With r²SCAN with spin–orbit coupling, we obtain for holes in wurtz-stannite Cu₂CdSiSe₄ (remark: The undoped crystal's own electrons and holes change the coefficient by 10 μV/K or more up to 10¹⁸ per cm³ at 900 K, and the second set's often at heavier doping and lower temperature too. Those values hang on the gap, and on giving electrons and holes the same relaxation time. r2SCAN usually makes a gap too narrow. HSE06 gives these bands a gap of 1.53 eV) a S (300 K, doping 1e+18 cm⁻³) of 483 μV/K, a S (300 K, doping 1e+19 cm⁻³) of 291 μV/K, a S (300 K, doping 1e+20 cm⁻³) of 139 μV/K and a S (300 K, doping 1e+21 cm⁻³) of 68 μV/K.
With r²SCAN with spin–orbit coupling, we obtain for holes in Sr3Te4O11 in P-1 (remark: The holes are so heavy that they may hop rather than move in bands, which the calculation assumes) a S (300 K, doping 1e+18 cm⁻³) of 717 μV/K, a S (300 K, doping 1e+19 cm⁻³) of 518 μV/K, a S (300 K, doping 1e+20 cm⁻³) of 322 μV/K and a S (300 K, doping 1e+21 cm⁻³) of 135 μV/K.
Calculations on holes in CuTaF6 in R-3 with HSE06 with spin–orbit coupling (remark: The holes are so heavy that they may hop rather than move in bands, which the calculation assumes) yield a S (300 K, doping 1e+18 cm⁻³) of 865 μV/K, a S (300 K, doping 1e+19 cm⁻³) of 666 μV/K, a S (300 K, doping 1e+20 cm⁻³) of 468 μV/K and a S (300 K, doping 1e+21 cm⁻³) of 269 μV/K.
Calculations on holes in strontium tungsten oxide Sr₃W₂O₉ in #167 with HSE06 with spin–orbit coupling yield a S (300 K, doping 1e+18 cm⁻³) of 620 μV/K, a S (300 K, doping 1e+19 cm⁻³) of 422 μV/K, a S (300 K, doping 1e+20 cm⁻³) of 232 μV/K and a S (300 K, doping 1e+21 cm⁻³) of 68 μV/K.
With r²SCAN with spin–orbit coupling, we obtain for holes in Pt3Si in Pnma (remark: The undoped crystal's own electrons and holes change the coefficient by 10 μV/K or more up to 10²¹ per cm³ at 300 K, up to 10²¹ at 600 K and up to 10²¹ at 900 K, and the second set's often at heavier doping and lower temperature too. Those values hang on the overlap, and on giving electrons and holes the same relaxation time) a S (300 K, doping 1e+18 cm⁻³) of 4 μV/K, a S (300 K, doping 1e+19 cm⁻³) of 4 μV/K, a S (300 K, doping 1e+20 cm⁻³) of 5 μV/K and a S (300 K, doping 1e+21 cm⁻³) of 16 μV/K.
Calculations on n-type carriers in antiperovskite Ho₃AlC with HSE yield a S (300 K, doping 1e+18 cm⁻³) of -32 μV/K, a S (300 K, doping 1e+19 cm⁻³) of -34 μV/K, a S (300 K, doping 1e+20 cm⁻³) of -41 μV/K and a S (300 K, doping 1e+21 cm⁻³) of -26 μV/K.
Calculations on n-type carriers in ZnIn₂Te₂S₂ in #1 with HSE06 with spin–orbit coupling yield a S (300 K, doping 1e+18 cm⁻³) of -277 μV/K, a S (300 K, doping 1e+19 cm⁻³) of -105 μV/K and a S (300 K, doping 1e+20 cm⁻³) of -37 μV/K.
With HSE06 with spin–orbit coupling, we obtain for holes in Sr₂ZnSbN in #11 a S (300 K, doping 1e+18 cm⁻³) of 391 μV/K, a S (300 K, doping 1e+19 cm⁻³) of 204 μV/K and a S (300 K, doping 1e+20 cm⁻³) of 73 μV/K.
With HSE, we obtain for holes in Li3PrSb2 in P-3m1 a S (300 K, doping 1e+18 cm⁻³) of 46 μV/K, a S (300 K, doping 1e+19 cm⁻³) of 158 μV/K and a S (300 K, doping 1e+20 cm⁻³) of 50 μV/K.
With r²SCAN with spin–orbit coupling, we obtain for holes in zinc platinum fluoride ZnPtF₆ in #148 (remark: The holes are so heavy that they may hop rather than move in bands, which the calculation assumes) a S (300 K, doping 1e+18 cm⁻³) of 850 μV/K, a S (300 K, doping 1e+19 cm⁻³) of 652 μV/K, a S (300 K, doping 1e+20 cm⁻³) of 453 μV/K and a S (300 K, doping 1e+21 cm⁻³) of 253 μV/K.
With HSE06 with spin–orbit coupling, we obtain for holes in double perovskite Ca₂ScTaO₆ a S (300 K, doping 1e+18 cm⁻³) of 645 μV/K, a S (300 K, doping 1e+19 cm⁻³) of 448 μV/K, a S (300 K, doping 1e+20 cm⁻³) of 265 μV/K and a S (300 K, doping 1e+21 cm⁻³) of 135 μV/K.
With r²SCAN with spin–orbit coupling, we obtain for n-type carriers in neodymium dihydroxychloride in #11 a S (300 K, doping 1e+18 cm⁻³) of -489 μV/K, a S (300 K, doping 1e+19 cm⁻³) of -294 μV/K, a S (300 K, doping 1e+20 cm⁻³) of -122 μV/K and a S (300 K, doping 1e+21 cm⁻³) of -40 μV/K.
With r²SCAN with spin–orbit coupling, we obtain for holes in mercury zinc selenide HgZnSe₂ in #31 (remark: The undoped crystal's own electrons and holes change the coefficient by 10 μV/K or more up to 10¹⁸ per cm³ at 600 K and up to 10¹⁹ at 900 K, and the second set's often at heavier doping and lower temperature too. Those values, of which some even have their sign reversed, hang on the gap, and on giving electrons and holes the same relaxation time. r2SCAN usually makes a gap too narrow. HSE06 gives these bands a gap of 0.81 eV) a S (300 K, doping 1e+18 cm⁻³) of 408 μV/K, a S (300 K, doping 1e+19 cm⁻³) of 224 μV/K, a S (300 K, doping 1e+20 cm⁻³) of 88 μV/K and a S (300 K, doping 1e+21 cm⁻³) of 35 μV/K.
With r²SCAN with spin–orbit coupling, we obtain for holes in GeB₃ in #74 a S (300 K, doping 1e+18 cm⁻³) of 626 μV/K, a S (300 K, doping 1e+19 cm⁻³) of 429 μV/K, a S (300 K, doping 1e+20 cm⁻³) of 246 μV/K and a S (300 K, doping 1e+21 cm⁻³) of 109 μV/K.
Calculations on holes in mercury cadmium selenide HgCd₂Se₃ in #9 with HSE06 with spin–orbit coupling yield a S (300 K, doping 1e+18 cm⁻³) of 491 μV/K, a S (300 K, doping 1e+19 cm⁻³) of 296 μV/K, a S (300 K, doping 1e+20 cm⁻³) of 125 μV/K and a S (300 K, doping 1e+21 cm⁻³) of 44 μV/K.
Calculations on holes in WTe2 in Pmn21 with r²SCAN with spin–orbit coupling (remark: The undoped crystal's own electrons and holes change the coefficient by 10 μV/K or more up to 10²⁰ per cm³ at 300 K, up to 10²¹ at 600 K and up to 10²¹ at 900 K, and the second set's often at heavier doping and lower temperature too. Those values, of which some even have their sign reversed, hang on the overlap, and on giving electrons and holes the same relaxation time. r2SCAN can close a real gap. HSE06 gives these bands no gap) yield a S (300 K, doping 1e+18 cm⁻³) of -18 μV/K, a S (300 K, doping 1e+19 cm⁻³) of -15 μV/K, a S (300 K, doping 1e+20 cm⁻³) of 14 μV/K and a S (300 K, doping 1e+21 cm⁻³) of 77 μV/K.